DFT results

We ran r2SCAN+D3(BJ)-ATM+SOC on YZnSi (No. 109) and found that its calculated band gap is 0.00 eV.
We ran DFT (r2SCAN) on BaPtAl<sub>6</sub> (No. 123) and found that its calculated band gap is 0.00 eV.
We ran DFT-PBEsol on Y<sub>4</sub>AlGa<sub>3</sub>O<sub>12</sub> (No. 2) and found that its calculated band gap is 4.42 eV.
When Y<sub>3</sub>B<sub>2</sub> (No. 166) is calculated with HSEsol, the calculated band gap is 0.00 eV.
We ran HISS on TaMn<sub>4</sub>Ru (No. 216) ((111) in-plane biaxial strain of +2%) and found that its calculated band gap is 0.00 eV.
When NiCoSe<sub>2</sub> (No. 166) is calculated with PBEsol+SOC, the calculated band gap is 0.00 eV.
We ran DFT (r2SCAN) on PtNi<sub>5</sub> (No. 187) ((0001) in-plane biaxial strain of +0.75%) and found that its calculated band gap is 0.00 eV.
We ran HSE12s on SrZn<sub>2</sub>O<sub>3</sub> (No. 65) and found that its calculated band gap is 2.04 eV.
When disilicon dinitride oxide (Si<sub>2</sub>N<sub>2</sub>O) (No. 36) ((010) in-plane biaxial strain of -1.5%) is calculated with hybrid DFT (HSE06), the calculated band gap is 6.91 eV.
When C<sub>2</sub>HgN<sub>2</sub> (No. 122) (pressurized to 2 GPa) is calculated with HSEsol, the calculated band gap is 5.81 eV.
When InGaAt6 (C2) is calculated with HSE06+D3(BJ), the calculated band gap is 1.18 eV.
When ZnAu<sub>2</sub>GeS<sub>2</sub>Se<sub>2</sub> (No. 5) is calculated with HSE12, the calculated band gap is 1.70 eV.